Computed values

The ligand transfer F* + Hacac → acac* + HF, which hands acac to a top Li atom (originally bonded to 5 F) on LiF(100) slab (lateral cell area of 1.18 nm²) was studied in r2SCAN+rVV10 (remark: the saddle may be that of another motion), where its TS Bader partial charge on the reacting Li atom equals 0.92 e, its TS Bader partial charge on the reacting F atom equals -0.80 e and its TS Bader partial charge on the reacting H atom equals 0.75 e.